Computed values

- rhombohedral Cs₅CuBi₂(11-20) (R-3m), thickness t = 6.4 Å: HISS+SOC ionization potential (IP) 1.53 eV
- alpha-PbO2-type SnO2 (Pbcn), (110) surface, 3.7 Å film: HSE06 γ_surf 1.17 J m-2
- orthorhombic K₂Ag₂TiSe₄ (C222), Sr dopant on a K site (Sr_K), 1-in-8 replacement: LDA net μ_spin per cell 0.914 Bohr magnetons, maximum local spin moment 0.293 Bohr magnetons
- Mg5S3TeSe (Imm2): HSE06 mean Te–neighbor distance (6 nearest neighbors) 2.843 Å
- Cs2TeCl4Br2 (I4/mmm), (100) surface, 3.8 Å film: HISS (remark: doubtful: it includes the strain energy of another functional's geometry) γ_surf 0.09 J m-2
- NaMoF6 (Fm-3m), (001) surface, 8.4 Å film: SOGGA maximum local spin moment 0.820 Bohr magnetons
- tetragonal FeIr₂Pt(1 0 0) (I-4m2), thickness t = 5.7 Å: PBEsol+DMFT long-time d-shell moment in the paramagnet (maximum over sites) 2.708 Bohr magnetons, highest instantaneous on-site magnetic moment of the d electrons 2.892 Bohr magnetons
- monoclinic HfPt₄Ni₃ (C2/m): r²SCAN (remark: doubtful) net μ_spin per cell 10.99 Bohr magnetons
- monoclinic Pt₂SSe₂Te (Cm): HSE06+D3(BJ) density of states N(E) averaged over approximately E_F ± 0.4 eV 0.115 states/eV per atom
- tetragonal MoCoNi₂ (I4/mmm), neutral antisite Co on the Ni sublattice (Co_Ni), 36-atom supercell, referenced to the pure elements: HSE06 (remark: doubtful: it includes the strain energy of another functional's geometry) formation enthalpy 0.98 eV
- orthorhombic ordered W₀.₇₅Mo₀.₂₅Si₂ (Cmmm), Al dopant on a Si site (Al_Si) (next to 1 Mo, 5 Si and 4 W), 1-in-16 replacement: PBEsol density of states N(E) averaged over approximately E_F ± 0.4 eV 0.196 states/eV per atom
- tetragonal PdAu₈ (I4/mmm): WC density of states N(E) averaged over approximately E_F ± 0.2 eV 0.283 states/eV per atom
- rhombohedral Li₂YO₆I(11-20) (R-3), thickness t = 10.3 Å: HISS ionization potential (IP) 8.24 eV
- inverse perovskite Ba₃GeO(1 0 0) (Pnma), thickness t = 7.5 Å: HSE06 EA 1.60 eV
- orthorhombic In₇Sn₅ (Pmm2): LDA (remark: doubtful: it includes the strain energy of another functional's geometry) formation energy 0.02 eV atom⁻¹
- SrZrO3 (Pnma), Rb substituting for Sr, 1 in 8: PBEsol calculated largest gap near E_F 3.736 eV, calculated energy gap between occupied and unoccupied states 0.000 eV